## BH2F(ads) → BH2(ads) + F(ads) on the Mo(110) surface
r2SCAN+rVV10//rev-vdW-DF2 results
remark: not checked against measurements
ΔE of reaction with adsorbates at infinite separation: -0.41 eV

## Ru(0001) (clean surface), reaction AlCl3 → AlCl2* + Cl* at a full inhibitor layer of (dimethylamino)trimethylsilane (bound by SiMe3(NMe2) → SiC5H14N* + ½ H2; 1.9 per nm²), less one molecule per cell,, in-plane cell area 1.57 nm²
optB88-vdW//r2SCAN+rVV10 results
remark: not checked against measurements
energy of the adsorbed products relative to the separated reactants: -2.77 eV